Within MACE-MPA-0 (machine-learned potential), Cu2Ta in Fmmm, orthorhombic is found to have an incompressibility of 151 GPa.